Computed values

Task: estimate the HSE06 result for MgSbSn (space group Cm).
Answer: theoretical E_gap 0.0 eV

Q: What does HSE06 give for AmCe₆O₁₂ (space group R3̄)?
A: The theoretical E_gap is 0.1 eV.